Simulation summary

Q: What does DFT (r2SCAN) give for tetragonal CuBe2GaTe4 (copper beryllium gallium telluride) (No. 82)?
A: The cell volume per atom is 24.9 Å³ per atom.

Q: What does an optimally tuned hybrid (PBE-based) give for trigonal Al2Mg2Si6C7O3 (No. 164)?
A: The theoretical smallest vertical gap minus fundamental gap at the optimally tuned hybrid level is 1.24 eV, the tuned fraction of short-range exact exchange is 21.8 % and the second central moment of the Wannier function used in the tuning procedure is 2.04 Å².

Q: What does DFT (r2SCAN) give for monoclinic Pd3Bi4 intermetallic (No. 12)?
A: The shear modulus G is 22 GPa and the Young's modulus (Y) is 60 GPa.

In experiments on InAsO4 (phase not stated), the formation enthalpy is -233.8 kcal/mol (298 K).
Q: What does hybrid DFT (HSE06) give for tetragonal InAsO4 (No. 82)?
A: The heat of formation is -1.39 eV/atom.